| Compound | Symmetry | System | Functional | Remark | Magnetic moment per atom [Bohr magnetons per atom] | experiment |
|---|---|---|---|---|---|---|
| BaNiZnBr6 | #149 | - | HSE06 | - | 0.22 | - |
| TiCrSi3C5 | #156 | - | v2-sregTM | - | 0.20 | - |
| D03 Fe3Ga | #225 | under 4 GPa | HISS | - | 2.22 | - |
| InGeCrF6 | #143 | cell parameters taken from InSnCrF6 | TM | - | 0.33 | - |
| Fe3Ge | #221 | -3% uniaxial strain parallel to [111] | PBEsol | - | 1.55 | unstrained Fe3Ge (cubic L1_2 (ε1), Pm-3m): saturation moment per atom 1.65 μB (0 K) |
| nickel pyroarsenate (Ni2As2O7) | #12 | under 15 GPa | LDA+U | - | 0.36 | - |
| CsNaCrCl6 | #149 | - | HSE12s | - | 0.22 | - |
| GdSiO | #12 | +2% [11-20] uniaxial strain, lateral dimensions fixed | r2SCANh | - | 0.00 | - |
| D03 triiron silicide | - | - | r2SCAN+SOC | - | 1.66 | saturation moment per atom 1.21 μB (D0_3 (AlFe3 type), 6.5 K) |
| MgFeF6 | R-3 | - | AM05 | - | 0.25 | - |
| Hf2CrN3 | #71 | -1.5% (001) biaxial strain | PBEsol | - | 0.35 | - |
| TaVIr2O8 | Immm | +1% biaxial strain in the (001) plane, other dimensions held | HSE06 | - | 0.00 | - |
| MoTeS4 | P2/m | - | optB88-vdW | - | 0.33 | - |
| MnPb2 | #140 | - | PBEsol | not the ground state | 1.06 | - |
| NaLi2MoF6 | R-3 | +3% uniaxial strain along [0001] | HSE06 | - | 0.30 | - |
| Co4Si | #87 | -1.5% uniaxial strain parallel to [001] | PBEsol+SOC | - | 0.91 | - |
| rutile vanadium dioxide | - | - | GAM | - | 0.33 | - |
| KGdTe2 | #166 | -0.8% uniaxial strain parallel to [0001] | r2SCAN0 | - | 1.75 | - |
| Ti3Zn2Cd | #65 | cell parameters taken from Ti3Zn2Ga | r2SCAN+D3(BJ) | - | 0.43 | - |
| VRu2Si | #225 | - | HSEsol | not the ground state | 0.25 | - |
| Tl2MnSnSe4 | I-42m | - | CAM-B3LYP | - | 0.00 | - |
| CrGa | #63 | - | LDA | - | 0.25 | - |
| Ta2MoVS8 | Pmm2 | - | r2SCAN+rVV10 | - | 0.17 | - |
| CaMo2O4 | #141 | +2.4% uniaxial strain parallel to [100] | LAK | - | 0.00 | - |